First-principles data

monoclinic CsNaNb2O6 in Pm by r²SCAN => average nearest-neighbor distance at the 12-coordinate Cs site 3.205 Å